DFT results

[r2SCAN] monoclinic ordered Sr₀.₅Ca₀.₅N₂ [C2], under uniaxial strain of +2% in the [010] direction, other dimensions fixed (remark: without LO-TO splitting): maximum zone-center phonon frequency (no LO-TO splitting) = 1594 cm^-1
[MACE-MPA-0 (machine-learned potential)] Mg2Cd3O5 [I4/mmm]: formation energy per atom = -1.72 eV atom⁻¹
[HSE12s] cubic LiTaPtZn [F-43m]: atomic volume = 14.3 A^3/atom
[r2SCAN] tetragonal In₃NbTe₂ [I4/mmm]: lowest zone-centre optic mode frequency (negative when imaginary) = -75.19 cm^-1
[HSE06] trigonal Cd₃Zn₃SeTe₅ [P3m1], 1.5 GPa: calculated minimum direct band gap = 1.200 eV
[r2SCAN+rVV10] monoclinic HPbSeBr [C2/m]: mean Br–neighbor distance (3 nearest neighbors) = 2.974 Å
[HSE06] monoclinic SnGe₂Te₃ [Cm]: calculated energy band gap = 0.73 eV
[PBEsol] TaMoNiPt [Pmmm]: lowest zone-centre optic mode frequency (negative when imaginary) = 124.8 cm^-1
[PBEsol] hexagonal Zr₃Rh₂NiGa₃ [P-62m]: lowest zone-centre optic mode frequency (negative when imaginary) = 113.2 cm^-1
[HSE06] rhombohedral Pb₃SnS₂Se₂ [R-3m]: atomic volume = 27.4 A^3/atom
[PET-OMat-S (machine-learned potential)] trigonal GaGeP [P3m1]: atomic volume = 21.9 A^3/atom
[PBEsol+D3(BJ)-ATM] tetragonal ordered BeS₀.₅Se₀.₅ [I-42d]: calculated energy band gap = 2.65 eV